Simulation summary

B3LYP-D4/C-PCM predicts that the transition state for acid hydrolysis of the Sc-N bond of Sc(OH)F(H2O)-NHSc(OH)2(H2O) (a ScN cluster model) by H3O⁺ in water (3 further explicit waters, etchant at 1 mol/L, hydrolysis; at this point: Sc-N breaks and H transfer) has a scandium–nitrogen separation along the bond to the leaving group of 2.881 Å and a modulus of the imaginary frequency ωi of 142 1/cm.